Simulation summary

Task: estimate the r2SCAN meta-GGA result for the (101) surface of Ti5MoRu4 (P4/mmm) (12.0 Å film).
Answer: avg. NN distance r$_{NN}$ 2.562 Å, z$_{max}$ − z$_{min}$ of the slab's atomic positions 11.21 Å and closest atom–atom distance 2.431 Å

Q: What does DFT (PBEsol) give for a (110) film of IrRh4 (about 8 Å thick ({210} on the underlying cubic axes), with Co for the outermost Rh)?
A: The avg. NN distance r$_{NN}$ is 2.510 Å, the thickness d from the bottommost to the topmost atom is 7.049 Å and the distance from a substituted site to the nearest host atom in the film is 2.447 Å.

Q: What does DFT (PBEsol) give for a slab cut parallel to the (110) plane of BiFr$_{3}$ (about 10 Å thick, with Cs for the outermost Fr)?
A: The avg. NN distance r$_{NN}$ is 3.921 Å, the thickness d from the bottommost to the topmost atom is 7.476 Å and the distance from a substituted site to the nearest host atom in the film is 3.926 Å.

Q: What does r2SCAN+D3(BJ) give for a 2D form of B$_{2}$NAs (C2) (1 layer)?
A: The avg. NN distance r$_{NN}$ is 1.593 Å, the thickness d from the bottommost to the topmost atom is 2.260 Å, the unit-cell edge length a is 4.997 Å and the b lattice parameter is 5.100 Å.

Q: What does DFT (PBEsol) give for a slab cut parallel to the (100) plane of Sc$_{5}$GeS$_{5}$ (about 11 Å thick (on the ordered crystal's own axes), with In for the outermost Sc)?
A: The avg. NN distance r$_{NN}$ is 2.531 Å, the thickness d from the bottommost to the topmost atom is 9.911 Å and the distance from a substituted site to the nearest host atom in the film is 2.623 Å.

Q: What does HSE06 hybrid DFT give for SrLiAs(010) (Pnma) (6.7 Å film)?
A: The avg. NN distance r$_{NN}$ is 2.770 Å, the z$_{max}$ − z$_{min}$ of the slab's atomic positions is 6.385 Å and the closest atom–atom distance is 2.564 Å.

Task: estimate the r2SCAN meta-GGA result for a 2D form of Sn$_{2}$ZrHfSe$_{8}$.
Answer: avg. NN distance r$_{NN}$ 2.686 Å, thickness d from the bottommost to the topmost atom 3.146 Å, unit-cell edge length a 7.567 Å, b lattice parameter 13.40 Å, average distance d$_{avg}$ from Zr to the 6 nearest atoms 2.710 Å and average distance d$_{avg}$ from Hf to the 6 nearest atoms 2.685 Å

Q: What does HSE06 hybrid DFT give for AlYN$_{2}$(010) (Pna2$_{1}$) (3.5 Å film)?
A: The avg. NN distance r$_{NN}$ is 1.878 Å, the z$_{max}$ − z$_{min}$ of the slab's atomic positions is 2.017 Å and the closest atom–atom distance is 1.780 Å.